Q: What does r²SCAN + T-matrix and Boltzmann transport give for substitutional F in diamond cubic Si (defect charge +1, F in a relaxed off-site position, scattering by free carriers excluded, 1e20 defects per cm³) (remark: this method missed its lab check on dopants that give free carriers; rough, as an atom is too loosely held to be harmonic)?
A: The k_L (T = 300 K, boundary scattering length 20 nm) is 11.9 W/m-K, the k_L (T = 300 K, boundary scattering length 100 nm) is 19.7 W/m-K and the k_L (T = 300 K, boundary scattering length 1000 nm) is 25.4 W/m-K.

Q: What does r2SCAN give for Cl at the Cu/rock-salt TaN coincidence interface (Cu(111) ∥ TaN(111), Ta-terminated) (one solute per 0.72 nm² of interface, lattice-matched at 13:9 surface cells with a 13.9° twist, mismatch strain of -2.3% and -2.3% taken up by TaN) (remark: not checked against measurements; an idealized interface, with no sites tried inside the TaN; the partner has distorted)?
A: The minimum segregation energy over all sites, relative to a substitutional site in bulk Cu (negative if bound) is -0.48 eV.

Task: estimate the RPBE result for the Σ3 (11-1)/(-1-15)[1-10] asymmetric tilt grain boundary in bcc Mo (remark: not checked against measurements).
Answer: W_sep (work of separation) 4.80 J/m^2

Task: estimate the HSE06 on r²SCAN geometries result for the metal with the most spin at an O vacancy holding two H (charge +1; with a neutral H atom or a hole on O) in amorphous In-Zn oxide (In:Zn = 1:3) (remark: a learned potential made the glass; the isotropic part lacks core polarization; such forms are almost never the stable ones; some sites aren't minima in HSE06; some sites ionize in HSE06).
Answer: isotropic ⁶⁷Zn hyperfine coupling (mean over 4 sites where that is Zn) -37.0 MHz, isotropic ⁶⁷Zn hyperfine coupling (lowest of 4 sites where that is Zn) -74.0 MHz, isotropic ⁶⁷Zn hyperfine coupling (highest of 4 sites where that is Zn) -7.0 MHz and scatter (1σ) of the isotropic ⁶⁷Zn hyperfine coupling (over 4 sites where that is Zn) 35 MHz

Task: estimate the r2SCAN result for Cl substituting for Ni at the Σ9 (221)[1-10] symmetric tilt grain boundary in CsCl-type NiAl (one solute per 0.74 nm² of boundary area) (remark: not checked against measurements).
Answer: E_seg,min (from a substitutional site in bulk NiAl, negative if bound) -1.26 eV

Task: estimate the r²SCAN+rVV10 result for P42/nmc tetragonal ZrO2:(Gd,F), Gd on 6.25% of cation sites, F on 3.12% of anion sites (fully relaxed Zr30Gd2O62F2 supercell, one special quasi-random structure).
Answer: effective coordination number of Gd 7.7, mean bond length at Gd sites 2.336 Å, effective coordination number of Zr 6.6, mean bond length at Zr sites 2.153 Å, effective coordination number of O 3.3 and mean bond length at O sites 2.160 Å

Task: estimate the HSE06 on r²SCAN geometries result for a metal with a share of the trapped electrons at an O vacancy holding one H (charge -1; with two electrons trapped on metals) in melt-quenched amorphous InGaZnO4 (quench rate 3 K/ps) (remark: such values missed their lab check; a learned potential made the glass; most sites may ionize in a larger cell; most sites are probably less stable than at charge +1).
Answer: average magnitude of C_Q(⁶⁷Zn) over 6 such Zn sites 21.7 MHz, smallest absolute ⁶⁷Zn quadrupole coupling constant C_Q among 6 sites occupied by Zn 14.5 MHz, ⁶⁷Zn C_Q magnitude (max of 6 Zn sites) 30.8 MHz and ⁶⁷Zn C_Q magnitude std. dev. (1σ, 6 Zn sites) 6.2 MHz

Q: What does PBEsol give for Pca2₁ ZrO2 with 18.8% Sn on the cation sites (zero stress, single Zr26Sn6O64 SQS, single domain, axis 1 ∥ long axis, axis 3 ∥ P (fluorite reference)) (remark: not checked against measurements)?
A: The 33 component of the piezoelectric stress tensor e is -2.65 C/m2, the 31 component of the piezoelectric stress tensor e is -3.69 C/m2, the 32 component of the piezoelectric stress tensor e is -2.44 C/m2, the 15 component of the piezoelectric stress tensor e is -0.54 C/m2 and the 24 component of the piezoelectric stress tensor e is 0.41 C/m2.

Task: estimate the PBEsol result for the fcc Au(111) / bcc Mo(110) junction (layers bottom-up, 14:15 surface cells, max. strain 1%, close-packed directions parallel) (remark: the same calculation in r2SCAN missed its lab check; an idealized interface).
Answer: work of adhesion between lower gold and upper molybdenum 3.44 J/m^2

Task: estimate the r²SCAN+rVV10 result for a free-standing (111) slab of monoclinic (P21/c) ZrO2 with 2 cation layers (4 H2O adsorbed on each surface per 49 Å² cell) (remark: not checked against measurements).
Answer: energy above the monoclinic bulk (space group P21/c), with H2O referenced to the free molecule at 0 K -134.6 meV per cation

Q: What does r²SCAN ΔSCF on r²SCAN+rVV10 geometries give for a C atom (bonded to 3 H, and to Rh of the surface) of intact adsorbed AlMe2Cl on bare Rh(111) (coverage 1.01 per nm²) (remark: not checked against measurements; partly dissociated, with a bond stretched by over 18%; at best metastable, as a reacted form is lower)?
A: The ΔE_B(C 1s) relative to C bound to 3 H and Al in gaseous Me2AlCl, after adding the work function Φ of the adsorbate-free surface is -1.21 eV, the initial-state part of the C 1s shift (relative to C bonded to 3 H and Al in gaseous AlMe2Cl, after adding the adsorbate-free surface's work function) is 1.95 eV and the final-state (screening) part of the C 1s shift (relative to C bonded to 3 H and Al in gaseous AlMe2Cl, after adding the adsorbate-free surface's work function) is -3.16 eV.

Task: estimate the r2SCAN result for substitutional Mg on the Ga site in zinc-blende GaAs (q = -1) (remark: such values missed their lab check; one k-point can split like atoms by about 0.3 eV).
Answer: initial-state As 3d core-level binding-energy shift relative to the perfect crystal, averaged over 4 atoms 2.5 Å from the defect center -0.75 eV

Q: What does transition-state theory on rev-vdW-DF2//r²SCAN+rVV10 give for the reaction MoCl5 → MoCl4* + Cl* at a full inhibitor layer of aniline (bound by aniline → C6H6N* + H*; 2.7 per nm²), less one molecule per cell, on bare NiSi(010), in the setting Pnma, whose b is the shortest axis (1.13 nm² cell, gas at 10 Pa) (remark: not checked against measurements; an upper limit; the slab has a lower form; with estimated vibrations)?
A: The base-10 logarithm of the reactive sticking coefficient, 400 °C is 0.0.

Q: What does RPBE on rescaled rev-vdW-DF2 geometries give for subsurface interstitial H under the Ru(0001) surface (the most weakly bound atom of an adsorbed layer of 10.5 H atoms/nm² (6 per cell), with the others left on the surface, most stable site up to 2.15 Å deep) (remark: the same calculation in rev-vdW-DF2 missed its lab check on pure metals; reference state: metastable, as a structure with another adatom moved lies lower)?
A: The relative energy vs. surface H is 0.82 eV.

Task: estimate the harmonic transition-state theory on RPBE//rev-vdW-DF2 result for H atom transfer from adsorbed CH3NCH2 to the Si-terminated NbSi2(10-12) surface, leaving CH3NCH*.
Answer: log10 of the forward rate constant in s⁻¹ at 200 °C 6.3, log10 of the forward rate constant in s⁻¹ at 300 °C 7.5, log10 of the forward rate constant in s⁻¹ at 400 °C 8.4, log10 of the site-normalized backward rate constant in s⁻¹ at unit coverages, 300 °C 6.4 and log10 of the reactive sticking probability at 300 °C -3.8

Task: estimate the PBEsol on r²SCAN+rVV10 geometries result for a shorted capacitor of wurtzite Al0.75Sc0.25N (0001) between N-ended ZrN(111) electrodes (8 cation planes thick, ordered alloy with zigzag chains of the rarer cation, rock-salt ZrN strained to fit the film, single domain) (remark: the same calculation in HSE06 missed its lab check; an electrode reconstructed; an interface reacted).
Answer: electron Schottky barrier height with polarization pointing away from the interface 2.64 eV, E_C − E_F at the interface that the polarisation points towards 2.14 eV, hole barrier height for polarization directed away from the interface 0.74 eV and hole injection barrier at the electrode to which the polarization points 1.23 eV